rhombohedral B<sub>2</sub>K<sub>2</sub>O<sub>6</sub>V (space group R-3m) by DFT (r2SCAN) -> largest local spin magnetic moment μ<sub>spin</sub> 1.040 μB